Relaxed structures from a DFT study of RhCl(CO)2 adsorbed on Si-terminated MnP-type RhSi(011) (axes b < a < c) precovered with 12.6 H per nm²

They can include metastable forms and reference structures, such as a clean host or a free molecule. Learned potentials proposed many of the starting structures, and made any amorphous part.

A slab (C2ClH20O2Rh49Si48), relaxed in rev-vdW-DF2 with the first 48 atoms held:
122
Lattice="13.2151 0 0 -5.5688 11.9845 0 0 0 25" pbc="T T F"
Si 12.645 1.027 6
Si 5.431 1.414 6
Si 7.949 4.023 6
Si 0.735 4.41 6
Si 3.253 7.019 6
Si 9.255 7.406 6
Si -1.443 10.016 6
Si 4.559 10.403 6
Rh 10.353 0.718 6.726
Rh 1.421 2.201 6.726
Rh 5.657 3.714 6.726
Rh 9.94 5.197 6.726
Rh 0.961 6.71 6.726
Rh 5.244 8.194 6.726
Rh -3.735 9.707 6.726
Rh 0.548 11.19 6.726
Rh 3.475 0.243 6.992
Rh 7.711 1.756 6.992
Rh -1.221 3.239 6.992
Rh 3.015 4.752 6.992
Rh 7.298 6.235 6.992
Rh -1.681 7.748 6.992
Rh 2.602 9.231 6.992
Rh 6.838 10.744 6.992
Si 3.701 2.543 7.718
Si 9.702 2.93 7.718
Si -0.995 5.539 7.718
Si 5.006 5.926 7.718
Si 7.524 8.535 7.718
Si 0.31 8.922 7.718
Si 2.828 11.531 7.718
Si -4.386 11.918 7.718
Si 0.161 2.173 8.795
Si 6.162 2.559 8.795
Si 8.68 5.169 8.795
Si 1.466 5.556 8.795
Si 3.984 8.165 8.795
Si -3.23 8.552 8.795
Si -0.712 11.161 8.795
Si 5.289 11.548 8.795
Rh 6.848 0.35 9.521
Rh 11.084 1.863 9.521
Rh 2.152 3.346 9.521
Rh 6.388 4.859 9.521
Rh -2.544 6.343 9.521
Rh 1.692 7.856 9.521
Rh 5.975 9.339 9.521
Rh -3.004 10.852 9.521
Rh 4.217 1.373 9.726
Rh 8.437 2.934 9.783
Rh -0.456 4.397 9.77
Rh 3.739 5.91 9.792
Rh 8.054 7.391 9.762
Rh -0.949 8.921 9.781
Rh 3.364 10.382 9.757
Rh 7.563 11.918 9.764
Si 9.105 0.726 10.42
Si 1.953 1.087 10.416
Si 10.478 4.065 10.405
Si 5.777 7.066 10.448
Si 8.232 9.723 10.429
Si 1.092 10.069 10.434
Si 4.392 3.691 10.472
Si -0.288 6.715 10.476
Si 5.581 0.31 11.639
Si 11.545 0.665 11.639
Si 0.904 3.298 11.639
Si 9.416 6.319 11.623
Si 2.202 6.696 11.64
Si 6.852 3.717 11.667
Si 4.723 9.249 11.666
Si -2.517 9.645 11.658
Rh 3.269 0 12.21
Rh 7.555 1.489 12.249
Rh 11.791 2.959 12.228
Rh 7.129 6.01 12.268
Rh -1.756 7.424 12.277
Rh 2.411 9 12.276
Rh 6.7 10.448 12.269
Rh 0.598 0.974 12.375
Rh 4.906 2.514 12.389
Rh 9.136 3.97 12.386
Rh 4.438 6.943 12.428
Rh 8.733 8.454 12.381
Rh -0.269 9.986 12.397
Rh 4.011 11.437 12.374
Rh 2.883 4.459 12.47
Rh 0.229 5.509 12.475
Si -2.113 5.101 13.126
Si 9.788 1.786 13.274
Si 2.627 2.122 13.28
Si 5.197 4.816 13.329
Si 0.459 7.864 13.289
Si 6.489 8.166 13.306
Si -4.286 10.809 13.283
Si 1.779 11.19 13.287
H 1.564 5.045 13.499
H 7.239 1.715 13.791
H -1.203 2.802 13.785
H 7.379 5.942 13.829
H 2.759 9.016 13.813
H 6.549 10.62 13.834
H -2.07 11.889 13.775
H 0.619 1.28 13.946
H 9.327 4.412 13.944
H 9.12 8.569 13.925
H -0.243 10.377 13.942
H 4.293 11.537 13.947
H 3.099 4.593 14.025
H 4.411 7.188 14.012
H 9.963 1.73 14.758
H 2.567 2.147 14.779
H 5.475 4.587 14.782
Rh -1.143 6.257 14.799
H 6.343 8.279 14.788
H -4.081 10.724 14.76
H 1.623 11.307 14.768
Cl 0.802 7.886 15.442
C -2.671 6.883 15.748
C -0.565 4.763 15.825
O 9.571 7.127 16.312
O -0.29 3.818 16.419

A slab (C2ClH20O2Rh49Si48), relaxed in rev-vdW-DF2 with the first 48 atoms held:
122
Lattice="13.2151 0 0 -5.5688 11.9845 0 0 0 25" pbc="T T F"
Si 12.645 1.027 6
Si 5.431 1.414 6
Si 7.949 4.023 6
Si 0.735 4.41 6
Si 3.253 7.019 6
Si 9.255 7.406 6
Si -1.443 10.016 6
Si 4.559 10.403 6
Rh 10.353 0.718 6.726
Rh 1.421 2.201 6.726
Rh 5.657 3.714 6.726
Rh 9.94 5.197 6.726
Rh 0.961 6.71 6.726
Rh 5.244 8.194 6.726
Rh -3.735 9.707 6.726
Rh 0.548 11.19 6.726
Rh 3.475 0.243 6.992
Rh 7.711 1.756 6.992
Rh -1.221 3.239 6.992
Rh 3.015 4.752 6.992
Rh 7.298 6.235 6.992
Rh -1.681 7.748 6.992
Rh 2.602 9.231 6.992
Rh 6.838 10.744 6.992
Si 3.701 2.543 7.718
Si 9.702 2.93 7.718
Si -0.995 5.539 7.718
Si 5.006 5.926 7.718
Si 7.524 8.535 7.718
Si 0.31 8.922 7.718
Si 2.828 11.531 7.718
Si -4.386 11.918 7.718
Si 0.161 2.173 8.795
Si 6.162 2.559 8.795
Si 8.68 5.169 8.795
Si 1.466 5.556 8.795
Si 3.984 8.165 8.795
Si -3.23 8.552 8.795
Si -0.712 11.161 8.795
Si 5.289 11.548 8.795
Rh 6.848 0.35 9.521
Rh 11.084 1.863 9.521
Rh 2.152 3.346 9.521
Rh 6.388 4.859 9.521
Rh -2.544 6.343 9.521
Rh 1.692 7.856 9.521
Rh 5.975 9.339 9.521
Rh -3.004 10.852 9.521
Rh 4.217 1.374 9.722
Rh 8.436 2.937 9.782
Rh -0.462 4.396 9.772
Rh 3.75 5.923 9.768
Rh 8.058 7.394 9.765
Rh -0.954 8.909 9.804
Rh 3.366 10.385 9.76
Rh 7.562 11.92 9.764
Si 9.103 0.73 10.422
Si 1.953 1.087 10.419
Si 10.472 4.071 10.397
Si 5.782 7.067 10.447
Si 8.231 9.725 10.435
Si 1.093 10.069 10.432
Si 4.404 3.698 10.457
Si -0.28 6.693 10.508
Si 5.581 0.314 11.64
Si 11.543 0.666 11.636
Si 0.881 3.313 11.638
Si 9.403 6.327 11.621
Si 2.2 6.702 11.633
Si 6.837 3.727 11.69
Si 4.729 9.262 11.664
Si -2.529 9.671 11.674
Rh 3.266 0.023 12.218
Rh 11.786 2.968 12.214
Rh 7.552 1.497 12.25
Rh 2.845 4.466 12.26
Rh 7.109 6.006 12.278
Rh 2.421 9.013 12.278
Rh 6.702 10.459 12.273
Rh 0.594 0.991 12.375
Rh 4.897 2.514 12.38
Rh 9.13 3.976 12.383
Rh 4.43 6.951 12.416
Rh -1.788 7.464 12.357
Rh 8.714 8.459 12.395
Rh -0.268 9.997 12.394
Rh 4.011 11.447 12.38
Rh 0.243 5.555 12.541
Si -2.108 5.087 13.104
Si 9.78 1.794 13.275
Si 2.63 2.199 13.262
Si 5.084 4.809 13.323
Si 0.51 7.886 13.276
Si 6.476 8.166 13.309
Si -4.284 10.829 13.283
Si 1.777 11.201 13.286
H 1.799 4.941 13.524
H 7.219 1.717 13.789
H -1.219 2.776 13.77
H 7.277 5.899 13.848
H 2.761 9.01 13.819
H 6.549 10.626 13.838
H -2.082 11.962 13.786
H 0.647 1.3 13.942
H 9.27 4.405 13.943
H -0.279 10.374 13.943
H 4.401 7.2 13.995
H 8.975 8.557 13.968
H 4.281 11.537 13.955
H -2.02 7.624 14.081
H 9.962 1.744 14.758
H 2.547 2.252 14.758
H 5.344 4.608 14.788
H 6.306 8.292 14.787
H -4.075 10.737 14.76
H 1.615 11.312 14.767
Rh -1.228 6.223 14.877
Cl 0.724 7.902 15.443
C -0.332 4.704 15.608
O 0.142 3.791 16.119
C -2.695 6.436 16.079
O 9.58 6.44 16.738

A slab (C2ClH20O2Rh49Si48), relaxed in rev-vdW-DF2 with the first 48 atoms held:
122
Lattice="13.2151 0 0 -5.5688 11.9845 0 0 0 25" pbc="T T F"
Si 12.645 1.027 6
Si 5.431 1.414 6
Si 7.949 4.023 6
Si 0.735 4.41 6
Si 3.253 7.019 6
Si 9.255 7.406 6
Si -1.443 10.016 6
Si 4.559 10.403 6
Rh 10.353 0.718 6.726
Rh 1.421 2.201 6.726
Rh 5.657 3.714 6.726
Rh 9.94 5.197 6.726
Rh 0.961 6.71 6.726
Rh 5.244 8.194 6.726
Rh -3.735 9.707 6.726
Rh 0.548 11.19 6.726
Rh 3.475 0.243 6.992
Rh 7.711 1.756 6.992
Rh -1.221 3.239 6.992
Rh 3.015 4.752 6.992
Rh 7.298 6.235 6.992
Rh -1.681 7.748 6.992
Rh 2.602 9.231 6.992
Rh 6.838 10.744 6.992
Si 3.701 2.543 7.718
Si 9.702 2.93 7.718
Si -0.995 5.539 7.718
Si 5.006 5.926 7.718
Si 7.524 8.535 7.718
Si 0.31 8.922 7.718
Si 2.828 11.531 7.718
Si -4.386 11.918 7.718
Si 0.161 2.173 8.795
Si 6.162 2.559 8.795
Si 8.68 5.169 8.795
Si 1.466 5.556 8.795
Si 3.984 8.165 8.795
Si -3.23 8.552 8.795
Si -0.712 11.161 8.795
Si 5.289 11.548 8.795
Rh 6.848 0.35 9.521
Rh 11.084 1.863 9.521
Rh 2.152 3.346 9.521
Rh 6.388 4.859 9.521
Rh -2.544 6.343 9.521
Rh 1.692 7.856 9.521
Rh 5.975 9.339 9.521
Rh -3.004 10.852 9.521
Rh 4.217 1.376 9.728
Rh 8.42 2.906 9.725
Rh -0.47 4.396 9.781
Rh 3.739 5.911 9.796
Rh 8.063 7.399 9.772
Rh -0.95 8.915 9.806
Rh 3.368 10.383 9.758
Rh 7.566 11.921 9.765
Si 9.116 0.727 10.408
Si 1.952 1.093 10.419
Si 10.442 4.055 10.42
Si 5.78 7.068 10.444
Si 8.232 9.729 10.432
Si 1.1 10.07 10.432
Si 4.396 3.694 10.469
Si -0.271 6.701 10.483
Si 5.586 0.324 11.632
Si 11.557 0.67 11.632
Si 0.91 3.322 11.644
Si 6.872 3.74 11.649
Si 9.44 6.333 11.643
Si 2.215 6.709 11.637
Si 4.738 9.259 11.667
Si -2.516 9.678 11.669
Rh 3.279 0.021 12.212
Rh 7.575 1.516 12.205
Rh 11.799 2.962 12.238
Rh 7.155 6.013 12.267
Rh -1.767 7.488 12.345
Rh 2.432 9.017 12.283
Rh 6.708 10.459 12.276
Rh 0.606 0.988 12.381
Rh 4.922 2.531 12.388
Rh 9.172 4.011 12.376
Rh 4.451 6.95 12.429
Rh 8.73 8.471 12.392
Rh -0.252 10.011 12.397
Rh 4.02 11.451 12.374
Rh 2.891 4.477 12.47
Rh 0.222 5.546 12.52
Si -2.111 5.092 13.135
Si 9.803 1.8 13.239
Si 2.642 2.142 13.282
Si 5.221 4.83 13.325
Si 0.516 7.89 13.266
Si 6.496 8.166 13.309
Si -4.28 10.829 13.288
Si 1.793 11.217 13.277
H 1.598 5.069 13.496
H 7.245 1.754 13.746
H -1.163 2.769 13.784
H 7.514 5.815 13.803
H 2.773 9.029 13.823
H 6.552 10.614 13.842
H -2.064 11.907 13.778
H -0.254 10.372 13.949
H 4.294 11.552 13.948
H 0.638 1.287 13.953
H 3.122 4.603 14.024
H 4.41 7.189 14.013
H 9.002 8.579 13.963
H -2.011 7.644 14.062
H 9.903 1.781 14.734
H 2.583 2.164 14.78
H 5.49 4.603 14.78
H 6.343 8.28 14.791
H -4.065 10.744 14.764
H 1.626 11.358 14.755
Rh -1.219 6.246 14.882
Cl 0.759 7.896 15.432
C -0.332 4.725 15.614
O 0.15 3.815 16.124
C -2.674 6.506 16.094
O 9.607 6.538 16.761

A slab (H20Rh48Si48), relaxed in rev-vdW-DF2 with the first 48 atoms held:
116
Lattice="13.2151 0 0 -5.5688 11.9845 0 0 0 25" pbc="T T F"
Si 12.645 1.027 6
Si 5.431 1.414 6
Si 7.949 4.023 6
Si 0.735 4.41 6
Si 3.253 7.019 6
Si 9.255 7.406 6
Si -1.443 10.016 6
Si 4.559 10.403 6
Rh 10.353 0.718 6.726
Rh 1.421 2.201 6.726
Rh 5.657 3.714 6.726
Rh 9.94 5.197 6.726
Rh 0.961 6.71 6.726
Rh 5.244 8.194 6.726
Rh -3.735 9.707 6.726
Rh 0.548 11.19 6.726
Rh 3.475 0.243 6.992
Rh 7.711 1.756 6.992
Rh -1.221 3.239 6.992
Rh 3.015 4.752 6.992
Rh 7.298 6.235 6.992
Rh -1.681 7.748 6.992
Rh 2.602 9.231 6.992
Rh 6.838 10.744 6.992
Si 3.701 2.543 7.718
Si 9.702 2.93 7.718
Si -0.995 5.539 7.718
Si 5.006 5.926 7.718
Si 7.524 8.535 7.718
Si 0.31 8.922 7.718
Si 2.828 11.531 7.718
Si -4.386 11.918 7.718
Si 0.161 2.173 8.795
Si 6.162 2.559 8.795
Si 8.68 5.169 8.795
Si 1.466 5.556 8.795
Si 3.984 8.165 8.795
Si -3.23 8.552 8.795
Si -0.712 11.161 8.795
Si 5.289 11.548 8.795
Rh 6.848 0.35 9.521
Rh 11.084 1.863 9.521
Rh 2.152 3.346 9.521
Rh 6.388 4.859 9.521
Rh -2.544 6.343 9.521
Rh 1.692 7.856 9.521
Rh 5.975 9.339 9.521
Rh -3.004 10.852 9.521
Rh 4.217 1.376 9.731
Rh 8.424 2.908 9.737
Rh -0.48 4.381 9.777
Rh 3.744 5.908 9.797
Rh 8.061 7.401 9.776
Rh -0.948 8.916 9.8
Rh 3.359 10.375 9.775
Rh 7.565 11.921 9.768
Si 9.117 0.723 10.416
Si 1.952 1.09 10.422
Si 10.439 4.046 10.423
Si -0.276 6.689 10.416
Si 8.23 9.729 10.441
Si 4.401 3.69 10.47
Si 5.777 7.072 10.45
Si 1.088 10.076 10.454
Si 5.591 0.327 11.632
Si 11.556 0.677 11.641
Si 0.923 3.3 11.638
Si 9.395 6.335 11.612
Si 2.26 6.702 11.603
Si 6.879 3.745 11.658
Si 4.73 9.265 11.678
Si -2.531 9.695 11.659
Rh 3.284 0.027 12.225
Rh 7.578 1.524 12.218
Rh 11.816 2.967 12.276
Rh 7.144 6.013 12.284
Rh 6.706 10.462 12.286
Rh 0.609 0.984 12.389
Rh 4.919 2.535 12.394
Rh 9.193 4.027 12.398
Rh 4.456 6.954 12.446
Rh -1.837 7.477 12.363
Rh 8.723 8.48 12.414
Rh 2.415 9.008 12.356
Rh -0.265 10.016 12.434
Rh 4.011 11.447 12.387
Rh 2.882 4.48 12.487
Rh 0.218 5.529 12.464
Si -2.066 5.174 13.022
Si 0.457 7.838 12.989
Si 9.807 1.805 13.252
Si 2.644 2.141 13.291
Si 5.219 4.826 13.334
Si 6.491 8.178 13.325
Si -4.278 10.84 13.3
Si 1.797 11.236 13.307
H 1.613 5.105 13.495
H 7.241 1.771 13.756
H -1.161 2.713 13.82
H 7.508 5.814 13.818
H -2.056 11.916 13.789
H -2.231 7.623 13.897
H 2.661 8.936 13.923
H 6.546 10.617 13.851
H 0.629 1.248 13.969
H 3.121 4.589 14.039
H 4.407 7.158 14.033
H 8.925 8.587 13.996
H -0.268 10.369 13.996
H 4.285 11.527 13.963
H 9.902 1.77 14.746
H 2.57 2.166 14.789
H 5.486 4.597 14.789
H 6.322 8.296 14.804
H -4.055 10.748 14.775
H 1.615 11.399 14.781
